crystal & symmetry & system & method & result & observed \\
\hline
Co$_4$Pt$_3$Ni & Immm & - & SevenNet-l3i5 (machine-learned potential) & arithmetic mean of the Voigt and Reuss shear moduli 92.41 GPa; isotropic Young's modulus in the Voigt–Reuss–Hill (VRH) scheme 247.5 GPa; Poisson's ratio (Hill) 0.339; v$_L$ (polycrystal) 5.127 km s⁻¹; isotropic aggregate V$_S$ 2.530 km s⁻¹; Debye temperature from elastic constants 362.9 K & - \\
ScSn$_2$N$_3$ & P$\bar{3}$m1 & - & PET-OMAD-S (machine-learned potential) & arithmetic mean of the Voigt and Reuss shear moduli 66.03 GPa; isotropic Young's modulus in the Voigt–Reuss–Hill (VRH) scheme 173.6 GPa; C11 255.9 GPa; C12 101.7 GPa; C13 105.9 GPa; C33 267.6 GPa & - \\
MnFe4 & C2/m & - & MEAM (force field) & arithmetic mean of the Voigt and Reuss shear moduli 81.11 GPa; isotropic Young's modulus in the Voigt–Reuss–Hill (VRH) scheme 208.5 GPa; Poisson's ratio (Hill) 0.285; v$_L$ (polycrystal) 5.876 km s⁻¹; isotropic aggregate V$_S$ 3.221 km s⁻¹; Debye temperature from elastic constants 469.3 K & - \\
Zr$_3$Ti$_2$VCu$_2$ & C2 & - & PET-OMat-S (machine-learned potential) & arithmetic mean of the Voigt and Reuss shear moduli 43.68 GPa; isotropic Young's modulus in the Voigt–Reuss–Hill (VRH) scheme 114.5 GPa; Poisson's ratio (Hill) 0.311; v$_L$ (polycrystal) 4.947 km s⁻¹; isotropic aggregate V$_S$ 2.592 km s⁻¹; Debye temperature from elastic constants 332.6 K & - \\
cadmium dolomite (MgCdC$_2$O$_6$) & - & - & MACE-MPA-0 (machine-learned potential) & arithmetic mean of the Voigt and Reuss shear moduli 46.10 GPa; isotropic Young's modulus in the Voigt–Reuss–Hill (VRH) scheme 120.0 GPa; C11 200.2 GPa; C12 81.38 GPa; C13 59.80 GPa; C33 131.8 GPa & - \\
Zr$_3$Fe$_2$Cu & Cmmm & - & PET-OMat-S (machine-learned potential) & arithmetic mean of the Voigt and Reuss shear moduli 43.24 GPa; isotropic Young's modulus in the Voigt–Reuss–Hill (VRH) scheme 116.5 GPa; Poisson's ratio (Hill) 0.347; v$_L$ (polycrystal) 4.931 km s⁻¹; isotropic aggregate V$_S$ 2.387 km s⁻¹; Debye temperature from elastic constants 314.5 K & - \\
Ir4As4TeS3 & R3 & - & MACE-MPA-0+D3(BJ) (machine-learned potential) & arithmetic mean of the Voigt and Reuss shear moduli 97.27 GPa; isotropic Young's modulus in the Voigt–Reuss–Hill (VRH) scheme 248.0 GPa; C11 317.5 GPa; C12 125.6 GPa; C13 122.4 GPa; C33 281.4 GPa & - \\
K$_2$Al$_2$O$_2$TeS & Pmm2 & - & SevenNet-0 (machine-learned potential) & arithmetic mean of the Voigt and Reuss shear moduli 9.14 GPa; isotropic Young's modulus in the Voigt–Reuss–Hill (VRH) scheme 25.40 GPa; Poisson's ratio (Hill) 0.390; v$_L$ (polycrystal) 4.140 km s⁻¹; isotropic aggregate V$_S$ 1.762 km s⁻¹; Debye temperature from elastic constants 209.0 K & - \\
RbNa2P & R3m & - & PET-MAD-S 1.6 (machine-learned potential) & arithmetic mean of the Voigt and Reuss shear moduli 10.15 GPa; isotropic Young's modulus in the Voigt–Reuss–Hill (VRH) scheme 24.94 GPa; C11 46.41 GPa; C12 11.74 GPa; C13 1.20 GPa; C33 25.98 GPa & - \\
Ti$_3$Pt$_{12}$Cu & P4/mmm & on the lattice of Mn3Pt12Cu & SevenNet-0 (machine-learned potential) & arithmetic mean of the Voigt and Reuss shear moduli 54.21 GPa; isotropic Young's modulus in the Voigt–Reuss–Hill (VRH) scheme 151.0 GPa; C11 291.7 GPa; C12 210.3 GPa; C13 205.9 GPa; C33 291.4 GPa & - \\
CsKMgPb & Ama2 & - & PET-OMAD-S (machine-learned potential) & arithmetic mean of the Voigt and Reuss shear moduli 5.94 GPa; isotropic Young's modulus in the Voigt–Reuss–Hill (VRH) scheme 15.00 GPa; total energy with respect to the P21/m structure 3.71 meV atom⁻¹; Poisson's ratio (Hill) 0.264; v$_L$ (polycrystal) 2.183 km s⁻¹; isotropic aggregate V$_S$ 1.236 km s⁻¹ & - \\
MgZrIrRh & P$\bar{4}$2m & - & MACE-MPA-0 (machine-learned potential) & arithmetic mean of the Voigt and Reuss shear moduli 53.38 GPa; isotropic Young's modulus in the Voigt–Reuss–Hill (VRH) scheme 143.2 GPa; C11 187.2 GPa; C12 143.5 GPa; C13 118.8 GPa; C33 219.9 GPa & - \\
Sc$_3$CuO & P4/mbm & - & MACE-MPA-0 (machine-learned potential) & arithmetic mean of the Voigt and Reuss shear moduli 58.73 GPa; isotropic Young's modulus in the Voigt–Reuss–Hill (VRH) scheme 147.2 GPa; C11 179.5 GPa; C12 44.90 GPa; C13 71.24 GPa; C33 159.2 GPa & - \\
Cd$_2$Zn$_4$SeTe$_5$ & P3m1 & - & r²SCAN & arithmetic mean of the Voigt and Reuss shear moduli 20.27 GPa; isotropic Young's modulus in the Voigt–Reuss–Hill (VRH) scheme 53.19 GPa; C11 76.62 GPa; C12 31.96 GPa; C13 29.19 GPa & - \\
NaMgYI$_6$ & P312 & - & SevenNet-l3i5+D3(BJ) (machine-learned potential) & arithmetic mean of the Voigt and Reuss shear moduli 7.81 GPa; isotropic Young's modulus in the Voigt–Reuss–Hill (VRH) scheme 20.89 GPa; C11 34.86 GPa; C12 18.44 GPa; C13 14.80 GPa; C33 28.24 GPa & - \\
SrCa$_5$Te$_6$ & C2/m & - & PET-MAD-S 1.6 (machine-learned potential) & arithmetic mean of the Voigt and Reuss shear moduli 24.68 GPa; isotropic Young's modulus in the Voigt–Reuss–Hill (VRH) scheme 61.28 GPa; Poisson's ratio (Hill) 0.241; v$_L$ (polycrystal) 4.070 km s⁻¹; isotropic aggregate V$_S$ 2.376 km s⁻¹; Debye temperature from elastic constants 243.7 K & - \\
Sc$_2$GeTe & P3m1 & P3m1 order with 38% unlike pairs & MACE-MPA-0 (machine-learned potential) & arithmetic mean of the Voigt and Reuss shear moduli 36.04 GPa; isotropic Young's modulus in the Voigt–Reuss–Hill (VRH) scheme 90.33 GPa; highest Γ-point phonon frequency of the simulation cell 221.3 cm⁻¹; ΔE relative to the P63/mmc configuration 121.0 meV atom⁻¹; Poisson's ratio (Hill) 0.253; v$_L$ (polycrystal) 4.645 km s⁻¹ & - \\
Ga7AlTe8 & P3m1 & on the lattice of Ga7AlSe8 & r²SCAN+D3(BJ) & arithmetic mean of the Voigt and Reuss shear moduli 35.47 GPa; isotropic Young's modulus in the Voigt–Reuss–Hill (VRH) scheme 92.08 GPa; C11 142.9 GPa; C12 57.84 GPa; C13 42.27 GPa & - \\
MnFeCoNi & I$\bar{4}$m2 & - & MACE-MPA-0 (machine-learned potential) & arithmetic mean of the Voigt and Reuss shear moduli 75.65 GPa; isotropic Young's modulus in the Voigt–Reuss–Hill (VRH) scheme 189.6 GPa; C11 175.7 GPa; C12 70.46 GPa; C13 123.1 GPa; C33 211.2 GPa & MnFeCoNi (Fm-3m): shear modulus 77 GPa (polycrystal) \\
MnPd$_5$Ni$_6$ & Pmm2 & - & MACE-MPA-0 (machine-learned potential) & arithmetic mean of the Voigt and Reuss shear moduli 48.74 GPa; isotropic Young's modulus in the Voigt–Reuss–Hill (VRH) scheme 133.1 GPa; Poisson's ratio (Hill) 0.365; v$_L$ (polycrystal) 4.824 km s⁻¹; isotropic aggregate V$_S$ 2.221 km s⁻¹; Debye temperature from elastic constants 315.6 K & - \\
Lu$_4$ScCd$_5$ & P4/mmm & - & PET-OMat-S (machine-learned potential) & arithmetic mean of the Voigt and Reuss shear moduli 32.21 GPa; isotropic Young's modulus in the Voigt–Reuss–Hill (VRH) scheme 82.08 GPa; C11 83.03 GPa; C12 49.01 GPa; C13 49.43 GPa; C33 83.15 GPa & - \\
RuNi$_3$GeSi$_3$ & R3 & - & MACE-MPA-0 (machine-learned potential) & arithmetic mean of the Voigt and Reuss shear moduli 66.65 GPa; isotropic Young's modulus in the Voigt–Reuss–Hill (VRH) scheme 178.0 GPa; C11 265.8 GPa; C12 126.7 GPa; C13 143.7 GPa; C33 265.5 GPa & - \\
Ta$_2$CrGe$_3$C$_6$ & P3m1 & - & MACE-MPA-0 (machine-learned potential) & arithmetic mean of the Voigt and Reuss shear moduli 64.86 GPa; isotropic Young's modulus in the Voigt–Reuss–Hill (VRH) scheme 171.4 GPa; C11 263.2 GPa; C12 95.28 GPa; C13 115.3 GPa; C33 261.1 GPa & - \\
AlNb$_4$Mo$_5$ & P4/mmm & - & PET-OMat-S (machine-learned potential) & arithmetic mean of the Voigt and Reuss shear moduli 53.11 GPa; isotropic Young's modulus in the Voigt–Reuss–Hill (VRH) scheme 146.4 GPa; C11 293.2 GPa; C12 145.0 GPa; C13 151.6 GPa; C33 315.7 GPa & - \\